Calculated properties

[r2SCAN+rVV10] ordered ZrTe0.5S1.5 [C2/m]: formation energy per atom = -1.60 eV per atom